HSE06 run on diamond cubic Si (Fd-3m), S on Si's site next to interstitial Ni, charge +1, spin 1/2, about C1 symmetry finished: net spin on all the Ni atoms = 0.27 electrons, net spin on all the S atoms = 0.06 electrons, net spin on all the Si atoms = 0.67 electrons
PBEsol on HSE06 geometries run on rutile TiO2 (P42/mnm), Ni on Ti's site, charge -1, spin 1/2, about C2h symmetry finished: net spin on all the Ni atoms = 0.73 electrons, net spin on all the O atoms = 0.13 electrons, net spin on all the Ti atoms = 0.13 electrons